First-principles data

Task: estimate the r²SCAN with HSE06 band edges result for an Ag interstitial (Ag_i) in calcium fluoride [Fm-3m] (remark: a lower state may be missing; a further charge may be stable; the carriers may be the host's own; a charge may not be stable).
Answer: highest stable charge 2 e

Task: estimate the DD-RSH-CAM result for an O interstitial (O_i) in Al4Sb3As [P-43m] (alloy with an ordered atomic arrangement) (remark: a lower state may be missing; a further charge may be stable; this method missed its lab check).
Answer: highest stable charge 1 e and lowest stable charge -2 e

Task: estimate the r²SCAN with HSE06 band edges result for Se on C's site in B4C [Cm] (on the 2a site with 6 B neighbours at a mean 1.74 Å) (remark: a further charge may be stable).
Answer: highest stable charge 2 e and lowest stable charge -2 e

Q: What does r²SCAN+rVV10 with HSE06 band edges give for Ca on the Al site (Ca_Al) in GaAlSb2 [P-4m2] (alloy with an ordered atomic arrangement) (remark: this method missed its lab check)?
A: The highest stable charge is 0.00 e and the lowest stable charge is -1 e.

Task: estimate the r²SCAN with HSE06 band edges result for W on the Ga site (W_Ga) in Ga7AlAs8 [F-43m] (ordered alloy, Wyckoff position 4a, coordinated by 4 As at an average distance of 2.46 Å).
Answer: highest stable charge 1 e and lowest stable charge -1 e

Task: estimate the r²SCAN+rVV10 with HSE06 band edges result for Ni on As's site in monoclinic As2Se3 [P21/c] (on the 4e site with 3 Se neighbours at a mean 2.42 Å) (remark: a further charge may be stable; this method missed its lab check).
Answer: highest stable charge 1 e

Task: estimate the r²SCAN with HSE06 band edges result for In on the Zn site (In_Zn) in MgZn7Se8 [F-43m] (ordered alloy, Wyckoff position 4b, coordinated by 4 Se at an average distance of 2.47 Å) (remark: a further charge may be stable; this method missed its lab check).
Answer: highest stable charge 1 e and lowest stable charge 0.00 e

Q: What does DD-RSH-CAM give for a Pt interstitial (Pt_i) in hexagonal indium(III) nitride (remark: a lower state may be missing; a further charge may be stable; this method missed its lab check)?
A: The highest stable charge is 2 e and the lowest stable charge is 0.00 e.

Task: estimate the DD-RSH-CAM result for Ge on the Ti site (Ge_Ti) in anatase titania (remark: a further charge may be stable).
Answer: highest stable charge 1 e

Q: What does HSE give for Mg on Ba's site in tetragonal BaTiO3 [P4mm] (remark: the perfect host is probably unstable at 0 K; the carriers may be the host's own; a charge may not be stable; a further charge may be stable)?
A: The highest stable charge is 2 e.

Task: estimate the r²SCAN with HSE06 band edges result for Er on the Mg site (Er_Mg) in MgZnO2 [Pmc2_1] (alloy with an ordered atomic arrangement) (remark: a further charge may be stable; this method missed its lab check).
Answer: highest stable charge 1 e and lowest stable charge 0.00 e

Task: estimate the HSE result for Sb on the Mg site (Sb_Mg) in MgZn3Se4 [P-43m] (alloy with an ordered atomic arrangement) (remark: a charge may not be stable).
Answer: highest stable charge 3 e and lowest stable charge -1 e

Q: What does DD-RSH-CAM give for Cr on the Mg site (Cr_Mg) in MgZnSe2 [P-4m2] (alloy with an ordered atomic arrangement) (remark: this method missed its lab check)?
A: The highest stable charge is 1 e and the lowest stable charge is -1 e.

Q: What does HSE give for a W interstitial (W_i) in InAlP2 [P-4m2] (remark: a lower state may be missing; a charge may not be stable; this method missed its lab check)?
A: The highest stable charge is 3 e.

Q: What does HSE give for a Na interstitial (Na_i) in Al2SbAs [P-4m2] (alloy with an ordered atomic arrangement) (remark: a lower state may be missing; this method missed its lab check)?
A: The highest stable charge is 1 e and the lowest stable charge is 0.00 e.

Q: What does r²SCAN with HSE06 band edges give for a substitutional Er impurity at the Te site in paratellurite (TeO<sub>2</sub>) (remark: a further charge may be stable; this method missed its lab check)?
A: The highest stable charge is 2 e and the lowest stable charge is -1 e.

Task: estimate the HSE result for a W interstitial (W_i) in Al8SbAs7 [F-43m] (alloy with an ordered atomic arrangement) (remark: a lower state may be missing; a further charge may be stable; this method missed its lab check).
Answer: highest stable charge 2 e and lowest stable charge 0.00 e

Task: estimate the DD-RSH-CAM result for a K interstitial (K_i) in YAG (yttrium aluminum garnet) (remark: a lower state may be missing; the carriers may be the host's own; a further charge may be stable; this method missed its lab check).
Answer: highest stable charge 1 e and lowest stable charge 0.00 e

Q: What does r²SCAN with HSE06 band edges give for P on Ta's site in ferroelectric LiTaO3 [R3c] (remark: the carriers may be the host's own; a charge may not be stable; a further charge may be stable)?
A: The highest stable charge is 4 e.

Q: What does r²SCAN with HSE06 band edges give for Au on the Al site (Au_Al) in Ga3AlP4 [P-43m] (alloy with an ordered atomic arrangement)?
A: The highest stable charge is 1 e and the lowest stable charge is -2 e.

Task: estimate the HSE result for Ru on Dy's site in Dy2O3 [Ia-3] (on the 8a site with 6 O neighbours at a mean 2.28 Å).
Answer: highest stable charge 2 e

Q: What does HSE give for Ni on the Si site (Ni_Si) in silicon carbodiimide nitride [Aea2] (remark: a further charge may be stable; this method missed its lab check)?
A: The highest stable charge is 1 e and the lowest stable charge is -2 e.

Q: What does r²SCAN+rVV10 with HSE06 band edges give for a Zn interstitial (Zn_i) in rhombohedral bismuth(III) telluride (remark: a further charge may be stable; a lower state may be missing; this method missed its lab check)?
A: The highest stable charge is 2 e and the lowest stable charge is 0.00 e.

Q: What does DD-RSH-CAM give for a Mn interstitial (Mn_i) in ScAl7N8 [Cm] (alloy with an ordered atomic arrangement) (remark: a lower state may be missing; this method missed its lab check)?
A: The highest stable charge is 4 e and the lowest stable charge is -1 e.